HfZr5Al3N3 (Cm) / DFT-PBEsol / formation enthalpy: -1.18 eV atom⁻¹